Task: estimate the r2SCAN result for Ba₃InN (Pm-3m, #221) (non-spin-polarized).
Answer: volume 34.7 Å^3/atom

Q: What does optB86b-vdW give for MoSeS (P-3m1, #164)?
A: The formation enthalpy is -0.81 eV per atom.

Task: estimate the the study of a defect (r2SCAN+rVV10, along one configuration coordinate) result for a Cr_Bi center in orthorhombic Bi₂Se₃.
Answer: full width at half-maximum (FWHM) of the defect-related PL band at room temperature 0.46 eV and Huang–Rhys parameter S of the defect center 121.3

Q: What does r2SCAN give for SrS₃ (Aea2, #41)?
A: The calculated density is 3.03 g/cm³, the energy above the convex hull of competing phases is 32 meV per atom and the E_coh per atom is 3.86 eV per atom.